DFT results

When the reaction C4H12NOSi* + H2O → C4H13NOSi + OH* at a full inhibitor layer of bis(dimethylamino)dimethylsilane (bound by SiMe2(NMe2)2 + H* → SiC4H12N* + C2H7N; 2.0 per nm²) on amorphous TiO2 film surface with an areal OH density of 4.1/nm² (1.46 nm² periodic slab model) is calculated with optB88-vdW//r²SCAN+rVV10 (remark: r2SCAN+rVV10 missed its lab check on layers' densities and losses; a higher saddle may lie on the way; one patch of a glass that a learned potential made), the surface reaction barrier starting from the adsorbed state is 1.14 eV and the ΔE‡ relative to the separated reactants is 0.47 eV.
We ran HSE on O-deficient site (V_O) with added H close to the a-HfO2/a-InGa3Zn2O8 interface (1.4 Å into the a-InGa3Zn2O8 from interface 1) (remark: one site in one model; the passivant doesn't stay bonded at the defect; its depth differs with its charge) and found that its M_tot (spin) for charge state +3 is 0.00 μ_B, its closest-neighbor bond length of the H atom, to O, charge state +3 is 0.987 Å and its IAO atomic charge of H for the defect in charge state +3 is 0.36 e.